Calculated properties

Task: estimate the r2SCAN result for Rb3Nb(O2)4 (space group I-42m).
Answer: maximum thickness-mode coupling k_t² for longitudinal bulk acoustic waves 1.4 %, largest d33 over all crystal orientations 8.8 pC/N, maximum longitudinal piezoelectric stress coefficient 0.22 C/m², maximum e31,f 0.47 C/m², highest longitudinal piezoelectric g constant 119.7 mV m/N and max. harvester FoM e31,f²/ε 2.4 GPa

Task: estimate the r2SCAN+rVV10 result for LiGeBr3 (space group P6_3).
Answer: maximum thickness-mode coupling k_t² for longitudinal bulk acoustic waves 30.1 %, largest d33 over all crystal orientations 35.1 pC/N, maximum longitudinal piezoelectric stress coefficient 1.01 C/m², maximum e31,f 0.28 C/m², highest longitudinal piezoelectric g constant 250.0 mV m/N and max. harvester FoM e31,f²/ε 0.6 GPa

Q: What does r2SCAN+rVV10 give for Ba2CaI3Br3 (space group P-62m)?
A: The maximum thickness-mode coupling k_t² for longitudinal bulk acoustic waves is 0.2 %, the largest d33 over all crystal orientations is 3.1 pC/N, the maximum longitudinal piezoelectric stress coefficient is 0.10 C/m², the highest longitudinal piezoelectric g constant is 32.7 mV m/N, the hydrostatic piezoelectric strain constant is 0.0 pC/N and the max. piezoelectric shear coefficient d_shear is 6.3 pC/N.

Q: What does r2SCAN give for Ba5O4(O2) (space group I4mm)?
A: The maximum thickness-mode coupling k_t² for longitudinal bulk acoustic waves is 22.0 %, the largest d33 over all crystal orientations is 36.8 pC/N, the maximum longitudinal piezoelectric stress coefficient is 1.84 C/m², the maximum e31,f is 1.30 C/m², the highest longitudinal piezoelectric g constant is 160.1 mV m/N and the max. harvester FoM e31,f²/ε is 8.3 GPa.

Task: estimate the r2SCAN result for B2O3 (space group Fdd2).
Answer: maximum thickness-mode coupling k_t² for longitudinal bulk acoustic waves 0.5 %, largest d33 over all crystal orientations 2.3 pC/N, maximum longitudinal piezoelectric stress coefficient 0.20 C/m², maximum e31,f 0.24 C/m², highest longitudinal piezoelectric g constant 61.0 mV m/N and max. harvester FoM e31,f²/ε 1.5 GPa

Task: estimate the r2SCAN+rVV10 result for LiY3SiS7 (space group P6_3).
Answer: maximum thickness-mode coupling k_t² for longitudinal bulk acoustic waves 24.4 %, largest d33 over all crystal orientations 61.5 pC/N, maximum longitudinal piezoelectric stress coefficient 2.12 C/m², maximum e31,f 2.04 C/m², highest longitudinal piezoelectric g constant 191.2 mV m/N and max. harvester FoM e31,f²/ε 18.0 GPa

Q: What does r2SCAN give for K2AgNbO4 (space group Amm2)?
A: The maximum thickness-mode coupling k_t² for longitudinal bulk acoustic waves is 46.4 %, the largest d33 over all crystal orientations is 135.2 pC/N, the maximum longitudinal piezoelectric stress coefficient is 4.93 C/m², the maximum e31,f is 6.68 C/m², the highest longitudinal piezoelectric g constant is 127.5 mV m/N and the max. harvester FoM e31,f²/ε is 51.9 GPa.

Task: estimate the r2SCAN result for NaTaO3 (space group R3c).
Answer: maximum thickness-mode coupling k_t² for longitudinal bulk acoustic waves 10.7 %, largest d33 over all crystal orientations 25.0 pC/N, maximum longitudinal piezoelectric stress coefficient 5.01 C/m², maximum e31,f 3.52 C/m², highest longitudinal piezoelectric g constant 26.7 mV m/N and max. harvester FoM e31,f²/ε 14.6 GPa

Task: estimate the r2SCAN result for Be2TiO4 (space group P2_12_12).
Answer: maximum thickness-mode coupling k_t² for longitudinal bulk acoustic waves 3.2 %, largest d33 over all crystal orientations 7.9 pC/N, maximum longitudinal piezoelectric stress coefficient 1.57 C/m², maximum e31,f 2.20 C/m², highest longitudinal piezoelectric g constant 33.4 mV m/N and max. harvester FoM e31,f²/ε 17.5 GPa

Q: What does r2SCAN+rVV10 give for LiZn2Cl5 (space group P21)?
A: The maximum thickness-mode coupling k_t² for longitudinal bulk acoustic waves is 6.4 %, the largest d33 over all crystal orientations is 12.9 pC/N, the maximum longitudinal piezoelectric stress coefficient is 0.29 C/m², the maximum e31,f is 0.25 C/m², the highest longitudinal piezoelectric g constant is 280.0 mV m/N and the max. harvester FoM e31,f²/ε is 1.3 GPa.

Task: estimate the r2SCAN+rVV10 result for Ba2CdCl6 (space group P-62m).
Answer: maximum thickness-mode coupling k_t² for longitudinal bulk acoustic waves 2.8 %, largest d33 over all crystal orientations 13.0 pC/N, maximum longitudinal piezoelectric stress coefficient 0.49 C/m², highest longitudinal piezoelectric g constant 98.4 mV m/N, hydrostatic piezoelectric strain constant 0.0 pC/N and max. piezoelectric shear coefficient d_shear 26.0 pC/N

Task: estimate the r2SCAN result for Li2TiO3 (space group Cmc21).
Answer: maximum thickness-mode coupling k_t² for longitudinal bulk acoustic waves 10.1 %, largest d33 over all crystal orientations 15.5 pC/N, maximum longitudinal piezoelectric stress coefficient 0.89 C/m², maximum e31,f 0.87 C/m², highest longitudinal piezoelectric g constant 176.1 mV m/N and max. harvester FoM e31,f²/ε 9.6 GPa

Task: estimate the r2SCAN result for orthorhombic HCN.
Answer: maximum thickness-mode coupling k_t² for longitudinal bulk acoustic waves 37.8 %, largest d33 over all crystal orientations 15.8 pC/N, maximum longitudinal piezoelectric stress coefficient 0.89 C/m², highest longitudinal piezoelectric g constant 420.3 mV m/N, hydrostatic piezoelectric strain constant 18.6 pC/N and max. piezoelectric shear coefficient d_shear 17.1 pC/N

Q: What does r2SCAN give for RbNaSiO3 (space group Pna2_1)?
A: The maximum thickness-mode coupling k_t² for longitudinal bulk acoustic waves is 3.8 %, the largest d33 over all crystal orientations is 6.1 pC/N, the maximum longitudinal piezoelectric stress coefficient is 0.54 C/m², the maximum e31,f is 0.26 C/m², the highest longitudinal piezoelectric g constant is 84.0 mV m/N and the max. harvester FoM e31,f²/ε is 1.2 GPa.